Calculated properties

Neutral Mn(i) in Mn4CrO8 (C2/m) (26-atom cell, from the pure elements) was studied in HSE06 (remark: not the ground state; doubtful: it includes the strain energy of another functional's geometry), where its ΔEf equals -3.14 eV.
Within r²SCAN+rVV10, Mn(Pt) in PtNiCu2Al6 (Cm) (1 in 4) is found to have an electronic density of states near the Fermi level (within about 0.4 eV) of 0.238 states/eV per atom.
Br substituting for S in Cs2TaSI5 (I4mm) (1 in 4) was studied in BEEF-vdW (remark: doubtful: it includes the strain energy of another functional's geometry), where its ΔE_sub equals -0.02 eV.
Pb(Mg) in MgCu5 (F-43m) (1 in 4) was studied in PBEsol, where its electronic density of states near the Fermi level (within about 0.4 eV) equals 0.344 states/eV per atom.
Within PBEsol, CoIrIn4 (I422) is found to have an electronic density of states near the Fermi level (within about 0.4 eV) of 0.752 states/eV per atom and a mixing energy relative to IrIn2 and CoIn2 in the I4/mcm structure of 10.56 meV per atom.
Within PBEsol, the (11-20) surface of Ba2RhNi2 (R-3m) (6.3 Å film) is found to have an E_vac − EF of 2.57 eV.
S(Cl) (4-fold site) in KCdCl3 (potassium cadmium trichloride) (Imma) (1 in 18) was studied in r²SCAN, where its ΔE_sub equals 2.83 eV.
The (010) surface of Ba2GeO2S2 (P21/m) (12.2 Å film) was studied in HSE06, where its surface energy per unit area equals 0.42 J/m2.
Within SG4, BaYTeSeH (Pmmm) is found to have a mixing energy relative to BaYSe2H and BaYTe2H in the P4/mmm structure of 24.05 meV per atom.
Ag8In2Sn(100) (C2/m) (14.3 Å film) was studied in LDA (remark: doubtful: it includes the strain energy of another functional's geometry), where its surface energy per unit area equals 1.08 J/m2.
Hf2CoNi2Si4 (P3m1) was studied in r²SCAN, where its lattice parameter a equals 3.848 Å and its c-axis length equals 10.57 Å.
Neutral As(i) in K2PtAs2 (C2/c) (30-atom cell) was studied in r²SCAN+rVV10 (remark: doubtful: the cell isn't fully relaxed), where its total spin magnetic moment of the cell equals 1 μ_B and its largest local spin magnetic moment μ_spin equals 0.147 μ_B.